First-principles data

At the r²SCAN+rVV10 level, P21/c-phase Hf0.5Zr0.5O2 with 6.25% of the cation sites taken by Sc and 3.12% of the anion sites taken by Cl (zero stress, one Hf15Zr15Sc2O62Cl2 special quasirandom structure (SQS)) shows an effective coordination number of O of 3.4, a mean bond length of O of 2.137 Å, an effective coordination number of Cl of 3.3 and a mean bond length of Cl of 2.529 Å.
According to r²SCAN+rVV10, antipolar orthorhombic Pbca HfO2 with cation fractions of 6.25% yttrium and 3.12% molybdenum (zero stress, one Hf29Y2MoO64 special quasirandom structure (SQS)) has an effective coordination number of O of 3.4 and a mean bond length of O of 2.128 Å.
According to r²SCAN+rVV10, antipolar Pbca Hf0.5Zr0.5O2 co-doped with 3.12% Y on the cation sublattice and 1.56% H on the anion sublattice (zero stress, one Zr16Hf15YO63H special quasirandom structure (SQS)) has an effective coordination number of O of 3.4, a mean bond length of O of 2.141 Å, an effective coordination number of H of 3.0 and a mean bond length of H of 2.156 Å.
At the r²SCAN+rVV10 level, monoclinic (P21/c) Hf0.5Zr0.5O2 with Y on 6.25% of the cation sites and Cl on 3.12% of the anion sites (stress-free, one quasi-random Hf15Zr15Y2O62Cl2 cell) shows an effective coordination number of O of 3.4, a mean bond length of O of 2.144 Å, an effective coordination number of Cl of 3.5 and a mean bond length of Cl of 2.593 Å.
According to r²SCAN+rVV10, t-phase Hf0.5Zr0.5O2 (space group P42/nmc) with 6.25 cation% Sn (lattice-matched to the polar phase's (111) plane under -2% biaxial strain, own minimum-energy orientation, cation disorder from a single Hf15Zr15Sn2O64 SQS) (remark: the tetragonal cell is distorted, and is tetragonal only on average) has an effective coordination number of O of 3.2 and a mean bond length of O of 2.125 Å.
At the r²SCAN+rVV10 level, layered hexagonal Al0.75Sc0.25N held planar, containing substitutional oxygen on 6.25% of anion sites compensated by vacancies on 2.08% of cation sites (epitaxial constraint: wurtzite-phase (0001), biaxial strain -2%, single quasirandom configuration, Al35Sc12N45O3) shows an effective coordination number of O of 2.2 and a mean bond length of O of 1.801 Å.